Computed values

We ran PBE+D3(BJ) on the (110) surface of KHS (P21/m) (9.5 Å film) and found that its E_vac − E_VBM is 4.6 eV.
We ran HSE06@PBE on the (001) surface of GeSi3 (C2/m) (13.4 Å film, hydrogen-capped) and found that its E_vac − E_VBM is 5.1 eV.
When the (100) surface of B3NP2 (Imm2) (6.0 Å film) is calculated with HSE, the E_vac − E_VBM is 6.1 eV.
When a (001)-oriented surface of argutite (GeO₂) (t_film = 5.8 Å) is calculated with PBE0@PBE, the E_vac − E_VBM is 10.0 eV.
When a (110)-oriented zincblende SiC surface (hydrogen-terminated film, 4.6 Å thick) is calculated with HSE06@PBE, the E_vac − E_VBM is 5.9 eV.
We ran HSE on a (11-20)-oriented surface of manganese zinc sulfide MnZnS₂ (#156) (t_film = 3.8 Å) (remark: not the ground state) and found that its E_vac − E_VBM is 6.3 eV.
When a two-dimensional (2D) nanosheet of BiSbSeTe₂ (#160) (1L) is calculated with HSE06@PBE (remark: doubtful), the E_vac − E_VBM is 5.3 eV.
We ran PBE0@PBE on a (110)-oriented fluorite CdF₂ surface (t_film = 9.5 Å) and found that its E_vac − E_VBM is 9.4 eV. Experiment gives CdF2 (Fm-3m) an ionisation energy of 11.7 eV (photoemission threshold, UPS).
We ran PBE+U on a (010)-oriented α-V₂O₅ surface (t_film = 5.8 Å) and found that its E_vac − E_VBM is 6.6 eV.
We ran RPBE on a (11-20)-oriented Si₂CGe surface (#156) (t_film = 3.5 Å) and found that its E_vac − E_VBM is 4.7 eV.
We ran HSE on a V_O⁰ center in a sheet of thallium oxide Tl₂O (36 atoms/cell) and found that its E_vac − E_VBM is 3.9 eV.
We ran HSEsol on a (11-20)-oriented Zn₂SeTe surface (#156) (t_film = 10.3 Å) and found that its E_vac − E_VBM is 5.9 eV.